{"formula": "As-doped a-Ti0.62(Si,Ge)0.38/Si0.5Ge0.5 contact sample 3 (dopant on Si site 1, plane 2, coordination: 1 Ge + 3 Si)", "xc": "PET-MAD (a learned potential, unrelaxed)", "energy of segregation from the bulk [eV]": -0.512}
{"formula": "(11-22) ruthenium grain boundary containing an interstitial sulfur impurity in cavity 2", "xc": "r2SCAN (our DFT code, on a learned potential's structure, coarse mesh)", "energy of segregation per defect [eV]": 0.126, "E_GB [J/m2]": 0.874}
{"formula": "oxygen on a monolayer of Ru on Re(0001) at +1.5% strain", "xc": "the mean of r2SCAN and BEEF-vdW", "remark": "may be unconverged", "work function at 1/4 ML relative to the clean surface [eV]": 0.52}
{"formula": "oxygen adlayer formed by exposing Ru(0001) to 13 langmuirs of O2 at 600 K", "xc": "the mean of r2SCAN and BEEF-vdW", "differential E_ads(O) at final coverage [eV]": -2.26, "integral adsorption energy per O atom [eV]": -2.55}
{"formula": "substitutional Ga on Si site 2 (1 Ti and 4 Si neighbors) in layer 2 of the a-Ti0.50Si0.50/Si interface (sample 7)", "xc": "r2SCAN (VASP, relaxed)", "energy of segregation from the bulk [eV]": -0.788, "Φ_Bn shift [eV]": 0.114, "V_doped − V_undoped [Å^3]": -1.24}
{"formula": "a-Ti0.50(Si,Ge)0.50/Si0.5Ge0.5 (wide contact sample 3, dopant: S on Ge, plane 4, site 5, NN: 1 Ge, 3 Si)", "xc": "r2SCAN (VASP, relaxed)", "energy of segregation from the bulk [eV]": -1.30, "Φ_Bn shift [eV]": -0.329, "V_doped − V_undoped [Å^3]": -10.4}
{"formula": "B-on-Si defect in atomic layer 4 (site 2, next to 4 Si atoms) of the Si/amorphous Hf0.50Si0.50 junction, sample 1", "xc": "PET-MAD (a learned potential, unrelaxed)", "energy of segregation from the bulk [eV]": 0.0192}
{"formula": "As_Si at the a-Ti0.50Si0.50/Si contact (plane 2, site 1, 4 Si neighbours, wide sample 7)", "xc": "PET-MAD (a learned potential, unrelaxed)", "energy of segregation from the bulk [eV]": -0.0677}